DFT results

TiCu₂ [Cmcm, No. 63] / DFT-PBEsol / V/N 13 Å^3/atom
iron carbodiimide [P6̄m2, No. 187] / DFT-PBEsol / calculated energy band gap 0.0 eV
AsTe [Fm3̄m, No. 225] / PBEsol+SOC / V/N 25 Å^3/atom
TiCo6Si5 [Cmmm], at 6 GPa / DFT-PBEsol / length of lattice vector a 3.971 Å / unit-cell parameter b 12.00 Å / cell length c 5.271 Å / D_calc 7.167 g/cm3 / mean nearest-neighbour distance 2.345 Å / min. Ti–1NN distance 2.416 Å
TaWV₂GeSi [Pm, No. 6] / v2-sregTM / DOS within ~0.4 eV of E_F 0.568 states/eV per atom
Pb2GeO4 [I4/mmm], at 16 GPa / hybrid DFT (HSE06) / calculated energy band gap 2.5 eV
A15 Ta₃Sn / DFT (r2SCAN) / bulk modulus K 190 GPa
Cr₄RuIr₄ [Imm2, No. 44] / DFT (r2SCAN) / V/N 13 Å^3/atom
Na₂CdGeSe₃Te [Cm, No. 8], using the Ag₂CdGeSe₃Te cell parameters / evGW0@PBEsol / calculated energy band gap 2.1 eV
Li₂BaCrO₄ [I4̄2m, No. 121], using the Li₂SrCrO₄ cell parameters / hybrid DFT (HSE06) / elastic constant C44 18.63 GPa / highest spin moment of any atom 1.623 Bohr magnetons / VRH Poisson's ratio 0.376 / polycrystalline P-wave velocity 6.055 km s⁻¹ / polycrystalline shear wave velocity 2.700 km s⁻¹ / Debye temperature from elastic wave velocities 399.0 K
Pb₄Hg₂SeTe₅ [Cm, No. 8] / DFT-PBEsol / V/N 36 Å^3/atom
LaAu [R3̄m, No. 166] / PET-OMat-S (machine-learned potential) (remark: doubtful: it relaxed to a cell whose proportions differ from the given one's by over 8%) / polycrystalline shear modulus in the Voigt-Reuss-Hill approximation 9.48 GPa / E_Hill 26.95 GPa / energy per atom referenced to the Pnma structure 113.0 meV per atom / VRH Poisson's ratio 0.421 / polycrystalline P-wave velocity 2.745 km s⁻¹ / polycrystalline shear wave velocity 1.016 km s⁻¹